| Crystal | Space group | Case | Functional | Result |
|---|---|---|---|---|
| tetragonal NdCoGe | #129 | - | r2SCAN | Ge 4p electron count per atom (filled states) 3.2; occupied Ge 4p band centre relative to EF -2.73 eV |
| monoclinic Bi2CuO3(SO4) | #15 | - | r2SCAN | effective mass of holes at 6° to the bc-plane normal 25 m₀ |
| orthorhombic SrScCmO4 | #36 | - | r2SCAN | Sc quadrupolar coupling constant CQ (absolute value) 19.6 MHz; highest Sc NQR frequency 4.02 MHz |
| trigonal Ra3CdTa2O9 | #164 | - | r2SCAN | average atomic basin volume of radium from Bader analysis 24.8 Å^3; average atomic basin volume of cadmium from Bader analysis 13.5 Å^3; average atomic basin volume of tantalum from Bader analysis 9.1 Å^3; average atomic basin volume of oxygen from Bader analysis 13.3 Å^3 |
| Au3ZrTe4 | P-43m | - | r2SCAN+rVV10 | reflectivity at 450 nm 35 %; reflectivity at 550 nm 40 %; reflectivity at 633 nm 35 %; reflectivity at 650 nm 33 % |
| CdGe5Br12 | C2/m | - | r2SCAN+rVV10 | effective electron mass in the b direction 0.32 m₀; electron effective mass along the a axis 0.32 m₀ |
| cubic Ti3Ga2N | #213 | - | r2SCAN | minimum Ti–N interatomic distance 2.13 Å; closest Ga–Ga contact distance 2.53 Å |
| triclinic Au9InBi2 | #2 | - | r2SCAN | N(EF) including spin-orbit coupling 0.32 per eV per atom |
| trigonal AgNbTeO6 | #163 | - | r2SCAN | minimum Te–O interatomic distance 1.93 Å; minimum Nb–O interatomic distance 2.00 Å; minimum Ag–O interatomic distance 2.50 Å |
| monoclinic Ba6Sc2Ga4O15 | #13 | - | r2SCAN | electron effective mass at 2° from the normal to the bc plane 0.41 m₀; effective electron mass in the b direction 0.65 m₀; effective mass of electrons at an angle of 2° to the crystallographic c axis 0.84 m₀ |
| monoclinic PtAu3In2 | #12 | - | r2SCAN | energy width ΔE of the hyperbolic window 0.00 eV; mean interband ε″ (800–2500 nm) 59 |
| PtSc6S4 | Cmcm | - | r2SCAN | Im ε_inter at ħω = 3 eV 4.7; Im ε_inter at ħω = 5 eV 6.1 |
| orthorhombic Cs2CeS3 | #63 | - | r2SCAN+rVV10 shifted to the HSE06 gap | calculated absorption onset energy minus bandgap 0.03 eV; optical absorption edge at 10 μm⁻¹ (direct transitions only) 2.52 eV; direct optical absorption coefficient α at λ = 589 nm 0.00 per μm; maximum theoretical PV efficiency for a 0.5-micrometer-thick absorber (direct absorption only) 15.9 % |
| monoclinic LaBS3O12 | #15 | - | r2SCAN+SOC | SOC-induced valence-band spin splitting 0.00 meV; linear spin-splitting coefficient for holes 0.00 eV Å; spin-splitting energy ΔE (CB) 0.00 meV; conduction band spin splitting parameter αc 0.00 eV Å |
| β-NbO(PO4) | #14 | - | r2SCAN | E_form -2.69 eV/atom |
| orthorhombic YScB4 | #71 | - | r2SCAN | ħω_p (intraband, unscreened) 5.18 eV; lowest of the three principal unscreened plasma energies 4.80 eV; energy of the lowest plasmon mode 1.34 eV; above-plasmon transparency window width 0.00 eV; solar absorptance αs (opaque) 53 %; T_vis of a 10 nm film 41 % |
| Ba2ScPd7P3 | I-4m2 | - | r2SCAN | Im ε_inter at ħω = 0.5 eV 63; Im ε_inter at ħω = 0.75 eV 25; Im ε_inter at ħω = 1 eV 20; Im ε_inter at ħω = 1.25 eV 15; Im ε_inter at ħω = 1.5 eV 16; Im ε_inter at ħω = 2 eV 14 |
| RbPdPu2S4 | Cmcm | - | r2SCAN | N(EF) including spin-orbit coupling 0.78 per eV per atom |
| hexagonal PuAu2Zn3 | #191 | - | r2SCAN | E_form -0.41 eV/atom |
| Cr2IrAl2B2 | Cmmm | - | r2SCAN | Cr magnetic moment 0.42 μ_B |
| SrNi4As2 | R-3m | - | r2SCAN | reflectivity at 450 nm 46 %; reflectivity at 550 nm 47 %; reflectivity at 633 nm 56 %; reflectivity at 650 nm 57 % |
| trigonal Cs2PtC2 | #164 | - | r2SCAN | electron density-of-states effective mass 0.91 m₀; effective DOS Nc (T = 300 K) 2.2e+19 cm^-3; splitting between the lowest and second-lowest conduction bands 0.00 eV; hole mass 0.47 m₀; mdh* 4.9 m₀; NV (300 K) 2.7e+20 cm^-3 |
| orthorhombic Rb2KAuO2 | #58 | - | r2SCAN+rVV10 shifted to the HSE06 gap | refractive index extrapolated to infinite wavelength 1.86; high-frequency relative permittivity 3.45; RI at 589 nm 1.92; static electronic birefringence 0.064; optical anisotropy Δn (589 nm) 0.076; Abbe number (νd) 17 |
| monoclinic K2Sc2SnO6 | #12 | 119Sn nuclear gamma resonance (NGR) spectrum | r2SCAN | δ(Sn) relative to CaSnO3 or SnO2 0.21 mm/s; quadrupolar splitting for Sn -0.57 mm/s; electric field gradient (EFG) Vzz at tin nuclei 6.76 ×10²¹ V/m²; EFG asymmetry parameter η at the Sn site 0.36 |
| orthorhombic ErCoC2 | #38 | - | r2SCAN | C44 153 GPa; C55 90.1 GPa; C66 90.4 GPa |
| tetragonal Zr2Pd9Bi | #123 | - | r2SCAN | mean Bader effective charge QB of Zr 1.82 e; mean Bader effective charge QB of Pd -0.47 e; mean Bader effective charge QB of Bi 0.55 e |
| orthorhombic Mg2In | #59 | - | r2SCAN | average atomic basin volume of magnesium from Bader analysis 9.1 Å^3; average atomic basin volume of indium from Bader analysis 49.8 Å^3 |
| monoclinic Ba2CmWO6 | #12 | - | HSE06 | magnitude of the largest Cm magnetic moment within an atomic sphere 6.34 μ_B; largest unsigned sphere-projected magnetic moment among tungsten sites 0.41 μ_B |
| tetragonal Y5RhIn4 | #123 | - | r2SCAN | In 5p electron count per atom (filled states) 2.2; occupied In 5p band centre relative to EF -2.19 eV |
| orthorhombic Ba2AgZrS5 | #36 | - | r2SCAN+rVV10 | mean Bader effective charge QB of Ag 0.43 e; mean Bader effective charge QB of Ba 1.47 e; mean Bader effective charge QB of Zr 2.21 e; mean Bader effective charge QB of S -1.12 e |
| orthorhombic ZrTa2Ga | #63 | - | r2SCAN | absorption cross section per unit volume of a small sphere in water from 400 to 700 nm 16 μm²/μm³; absorption cross section per unit volume of a small sphere in water from 700 to 1350 nm 5.6 μm²/μm³ |
| monoclinic RbTa(PO4)2 | #12 | - | r2SCAN | Ta quadrupolar coupling constant CQ (absolute value) 546 MHz; highest Ta NQR frequency 109 MHz; electric field gradient (EFG) Vzz at phosphorus nuclei -5.63 ×10²¹ V/m²; EFG asymmetry parameter η at the P site 0.14 |